DFT results

thallium manganese plutonium chloride (TlMnPuCl<sub>6</sub>) (space group P-31c, #163)
functional: r²SCAN+U
nearest neighbours (Mn–Cl): 2.56 Å
nearest neighbours (Pu–Cl): 2.74 Å
nearest neighbours (Tl–Cl): 3.21 Å

CaPd<sub>2</sub>Ag intermetallic (space group P4/mmm, #123)
functional: DFT (r2SCAN)
quadrupole coupling size (Pd): 148 MHz
highest NQR line (Pd): 44.0 MHz
field gradient Vzz (Ag): -8.33 ×10²¹ V/m²
field gradient's asymmetry (Ag): 0.00

SrAu2In2 (space group I4/mmm)
functional: DFT (r2SCAN)
quadrupole coupling size (In): 73.2 MHz
highest NQR line (In): 12.2 MHz

barium silver selenide (BaAg<sub>2</sub>Se<sub>2</sub>) (space group I4/mmm, #139)
functional: hybrid DFT (HSE06)
computed band gap: 1.65 eV

NiIr intermetallic (space group R-3m, #166)
functional: DFT (r2SCAN)
mean Bader charge (Ni): 0.14 e
mean Bader charge (Ir): -0.14 e

C<sub>16</sub>H<sub>20</sub>Fe<sub>4</sub>MoN<sub>4</sub>O<sub>20</sub> (space group I-42m, #121)
functional: r²SCAN+rVV10
net moment: 0.00 μB/atom

magnesium titanium tantalum nitride (Mg<sub>4</sub>TiTa<sub>3</sub>N<sub>8</sub>) (space group R-3m, #166)
functional: DFT (r2SCAN)
field gradient Vzz (Ti): -1.42 ×10²¹ V/m²
field gradient's asymmetry (Ti): 0.00
quadrupole coupling size (Ti): 8.50 MHz
highest NQR line (Ti): 1.82 MHz
field gradient Vzz (Ta): -5.51 ×10²¹ V/m²
field gradient's asymmetry (Ta): 0.70

cesium thulium cadmium telluride (CsTmCdTe<sub>3</sub>) (space group Cmcm, #63)
functional: r²SCAN+rVV10
electron density of states mass: 0.82 m_e
effective density of conduction states at 300 K: 1.9e+19 per cm³
distance to the next conduction band: 0.21 eV
hole mass: 0.49 m_e
hole density of states mass: 0.73 m_e
effective density of valence states at 300 K: 1.6e+19 per cm³

actinium ruthenium boride (AcRu<sub>2</sub>B<sub>2</sub>) (space group Fddd, #70)
functional: DFT (r2SCAN)
resistivity times mean free path along worst axis: 32.2 ×10⁻¹⁶ Ω m²

Rh<sub>2</sub>TiGa intermetallic (space group I4/mmm, #139)
functional: DFT (r2SCAN)
absorption of a small sphere in water (400 to 700 nm): 8.3 μm²/μm³
absorption of a small sphere in water (700 to 1350 nm): 4.9 μm²/μm³

Sr2SnBiP (space group P21/m)
functional: r²SCAN+rVV10
volume: 33.9 Å³/atom

CsHS<sub>2</sub>O<sub>6</sub>F<sub>2</sub> (space group C2/c, #15)
functional: DFT (r2SCAN)
mean electron mass: 0.58 m_e